Calculated properties

Si0.5Ge0.5(100), with OH on each dimer's Si and H on its Ge, on alternate sides of the row, etch step (*Ge)(*GeH)(*Si)Si(OH) + H2O(g) + H2O(g) → (*Ge)(*GeH)Si(OH)2 + *SiH + H2O(g) (H2O breaking the Si-Si back bond, with a second H2O as the proton's relay), at the Si that starts bonded to O at 1.66, Si at 2.36, Ge at 2.40 and Ge at 2.47 Å, whose 2.36 Å bond breaks, 1.22 nm² cell by transition-state theory on RPBE//r2SCAN+rVV10 (remark: r2SCAN+rVV10 missed its lab check on barriers; one random arrangement of the alloy) -> log10 k (k in s⁻¹, reaction from the adsorbed state, 25 °C) -20.5, log10 k (k in s⁻¹, reaction from the adsorbed state, 250 °C) -7.0, log10 k (k in s⁻¹, reaction from the adsorbed state, 600 °C) 0.1
otherwise H-terminated Si(110), reaction SiH3Cl(g) → SiH3* + Cl* (dissociative adsorption) at two bonded surface atoms (bare Si and bare Si), 1.25 nm² cell by transition-state theory on HSE06-D3(BJ)//r2SCAN+rVV10 with a ωB97M-V cluster correction (remark: r2SCAN+rVV10 missed its lab check on barriers) -> log10 of the surface reaction rate constant in s⁻¹, starting from the adsorbed state, at 800 °C 10.8, log10 of the surface reaction rate constant in s⁻¹, starting from the adsorbed state, at 1000 °C 11.0
α-cristobalite SiO2(101) with single silanols (one OH per surface Si) at 4.9 per nm², reaction O-SiH3* + N2O → O-SiH2(OH)* + N2 (oxidant's insertion; following O-H* + SiH3(NiPr2) → O-SiH3* + HNiPr2; the grafted Si is bonded to one O of the surface), 1.63 nm² cell by transition-state theory on rev-vdW-DF2//r2SCAN+rVV10 (remark: not checked against measurements) -> log10 of the surface reaction rate constant in s⁻¹, starting from the adsorbed state, at 300 °C -3.3, log10 of the surface reaction rate constant in s⁻¹, starting from the adsorbed state, at 400 °C -1.0